r²SCAN ΔSCF on r²SCAN+rVV10 geometries gives a surface Mo atom (bonded to H and 10 Mo, and to C and Co of the adsorbate; 0.1 Å above the adsorbate-free surface's top heavy atom) beside intact adsorbed CoCp2 on uncovered (110) face of molybdenum (surface coverage 0.89 nm⁻²) (remark: its lab check passed, but had no case like this; partly dissociated, with a bond stretched by over 18%) a Mo 3d5/2 core-level binding energy (CLBE, Fermi-level reference, aligned to one measured peak) of 227.85 eV, a molybdenum 3d5/2 core-electron binding energy shift (ΔCEBE) from the same level in the substrate of -0.04 eV, an initial-state Mo 3d5/2 chemical shift referenced to the substrate signal of 0.10 eV and a final-state contribution to the Mo 3d5/2 core-level shift relative to the substrate peak of -0.14 eV.